crystal  symmetry  method  maximum local spin magnetic moment μ_spin within a sphere [μB]
Sr2CoAsN  P4/mmm  r²SCAN  1.62
Y8Co  P-62m  r²SCAN  1.19